Simulation summary

With r2SCAN+rVV10, we obtain for (NH4)2S5 (P21/c) a minimum nitrogen–hydrogen bond distance d_min of 1.02 angstrom and a shortest S–S distance of 2.05 angstrom. Calculations on C10H10N2NaO4ReS2 (P-1) with r2SCAN+rVV10 yield a minimum carbon–sulfur bond distance d_min of 1.77 angstrom and a minimum sodium–oxygen bond distance d_min of 2.26 angstrom. With DFT (r2SCAN), we obtain for Rh3IrSn4 (Pm) a minimum rhodium–tin bond distance d_min of 2.65 angstrom and a minimum iridium–tin bond distance d_min of 2.67 angstrom. Calculations on Ta6NiRu5 (Immm) with DFT (r2SCAN) yield a minimum tantalum–ruthenium bond distance d_min of 2.66 angstrom and a minimum tantalum–nickel bond distance d_min of 2.72 angstrom. With DFT (r2SCAN), we obtain for SrLaCuS3 (Cmcm) a minimum copper–sulfur bond distance d_min of 2.33 angstrom, a minimum lanthanum–sulfur bond distance d_min of 2.87 angstrom and a minimum strontium–sulfur bond distance d_min of 3.03 angstrom. Calculations on CaCu2O4 (Pbcm) with DFT (r2SCAN) yield a minimum copper–oxygen bond distance d_min of 1.81 angstrom and a minimum calcium–oxygen bond distance d_min of 2.33 angstrom. Calculations on La4Rh3Pd (Pmm2) with DFT (r2SCAN) yield a minimum rhodium–palladium bond distance d_min of 2.90 angstrom and a minimum lanthanum–rhodium bond distance d_min of 2.95 angstrom. With DFT (r2SCAN), we obtain for TlIn5S7 (P21/m) a minimum indium–sulfur bond distance d_min of 2.52 angstrom and a minimum thallium–sulfur bond distance d_min of 3.11 angstrom. Calculations on C6H14ClEuN10O7 (P-1) with r2SCAN+rVV10 yield a minimum oxygen–hydrogen bond distance d_min of 0.97 angstrom, a minimum nitrogen–hydrogen bond distance d_min of 1.01 angstrom, a minimum carbon–hydrogen bond distance d_min of 1.09 angstrom, a minimum carbon–oxygen bond distance d_min of 1.25 angstrom, a shortest N–N distance of 1.28 angstrom and a minimum carbon–nitrogen bond distance d_min of 1.33 angstrom. With DFT (r2SCAN), we obtain for CaRh2Ga (P6_3/mmc) a minimum rhodium–gallium bond distance d_min of 2.49 angstrom, a minimum calcium–rhodium bond distance d_min of 3.08 angstrom and a minimum calcium–gallium bond distance d_min of 3.19 angstrom. With DFT (r2SCAN), we obtain for LaCeVN4 (Cmcm) a minimum vanadium–nitrogen bond distance d_min of 1.78 angstrom, a minimum cerium–nitrogen bond distance d_min of 2.12 angstrom and a minimum lanthanum–nitrogen bond distance d_min of 2.56 angstrom. Calculations on Rh2Pd2Pt (Cmcm) with DFT (r2SCAN) yield a shortest Rh–Rh distance of 2.67 angstrom, a minimum rhodium–platinum bond distance d_min of 2.69 angstrom and a shortest Pd–Pd distance of 2.73 angstrom.